Calculated properties

Within ωB97M-V/SMD//B3LYP-D4, Si-Ge bond breaking by HF(aq) in SiGe modeled as a SiH(GeH3)2-GeH3 cluster (3 extra explicit H2O, [etchant] = 1 M, associative pathway) (remark: this method missed its lab check) is found to have an electronic energy of the product complex relative to the isolated reactants of -69.6 kJ mol⁻¹.

Cu at the (21-31) TB in hcp Ru (solute coverage of one atom per 0.93 nm²) was studied in r²SCAN (remark: only its sign was checked against measurements; the host has moments that may be an artifact), where its change in Griffith work of interfacial separation per solute atom (Rice-Wang, negative if embrittling), solute at the energetically preferred site on either fracture surface equals -0.78 eV and its change in the Griffith work of interfacial separation due to the solute (most stable site on either fracture surface) equals -0.13 J/m².

Within rev-vdW-DF2, Si(OEt)4 adsorbed on bare NiSi(010), in the setting Pnma, whose b is the shortest axis (adsorbed as the whole molecule, 0.44 per square nanometre) (remark: not checked against measurements; the thin slab distorts; the surface is metastable, as it has a lower form) is found to have an E_slab+ads − E_slab − E_ads,free of -1.30 eV.

fcc Cu Σ9 (221)[1-10] symmetrical tilt grain boundary with Se impurity (replacing the least crowded copper atom, one solute atom for every 0.77 nm²) was studied in r²SCAN (remark: this method missed its lab check), where its impurity segregation energy with respect to the substitutional position in bulk Cu (negative = attractive) equals -0.48 eV.

Pt on C's site in 3C-SiC (F-43m) (charge +2, no free-carrier scattering, 1e20 defects/cm³) was studied in r2SCAN + T-matrix and Boltzmann transport (remark: this method missed its lab check on dopants that give free carriers; the defect's scattering is probably a little low), where its κ_lat at 300 K with boundary scattering (L = 20 nm) equals 29.5 W/mK, its κ_lat at 300 K with boundary scattering (L = 100 nm) equals 65.0 W/mK and its κ_lat at 300 K with boundary scattering (L = 1000 nm) equals 105 W/mK.

the short-circuited TiN(111)/wz-Zn0.67Mg0.33O(0001)/TiN(111) heterostructure with each electrode terminated by its Ti plane (8 cation planes thick, ordered alloy with zigzag chains of the rarer cation, rock-salt TiN strained to fit the film, single domain, planes counted from the interface that the polarization points away from) was studied in r2SCAN+rVV10 (remark: not checked against measurements; the electrode is strained by up to 6.1%; an interface reacted), where its average atoms-in-molecules (AIM) charge per cation in cation layer 7 equals 1.01 e and its average atoms-in-molecules (AIM) charge per cation in cation layer 8 equals 0.56 e.

the gas-phase reaction Ni(EtCp)2 → Ni(EtCp) + EtCp was studied in a collision-limit estimate on ωB97M-V//PBE0-D3(BJ) with Lindemann falloff (remark: not checked against measurements), where its log10(k_max / s⁻¹) at 300 °C in 100 Pa N2, with k_max an upper bound on the rate constant equals -10.1.

Within B3LYP-D4/C-PCM with no outer waters, the [Cr(C6H5N3)(H2O)5]³⁺ complex in water (octahedral, quartet, ligand bound by 1 ring N, protonated at ring N; ligand, in any protonation state: benzotriazole) is found to have a Cr–N(ring) distance of 2.029 Å, a shortest Cr–Ow bond distance of 1.994 Å and a longest Cr–O(H2O) bond of 2.018 Å.